Calculated properties

Mg5P8 (C2/m), Be on the Mg site (site 3 of 3), 1 in 20
functional: r2SCAN
remark: doubtful: the result may have an error that comes from the set-up or the analysis
average distance from the dopant site to its 6 nearest neighbors: 2.610 Å